crystal; system; method; remark; defect charge transition energy (+2/+1) above the valence band edge of orthorhombic Hf₀.₅Zr₀.₅O₂ [eV]; defect charge transition energy (+1/0) above the valence band edge of orthorhombic Hf₀.₅Zr₀.₅O₂ [eV]
V_O–2H complex near the o-Hf₀.₅Zr₀.₅O₂(100)/a-SiO₂ interface; at a depth of 5.9 Å in orthorhombic Hf₀.₅Zr₀.₅O₂, measured from interface 1; r2SCAN; "one site in one model; a metastable level in HSE06; the same calculation in HSE06 missed its lab check"; 3.78; 1.42
an O vacancy with added NH near the interface of orthorhombic Hf0.5Zr0.5O2(100) on amorphous Al2O3; 0.0 Å into the amorphous Al2O3 from interface 1; HSE06; "one site in one model; a metastable level; the passivant doesn't stay bonded at the defect; this method missed its lab check"; 2.05; 1.89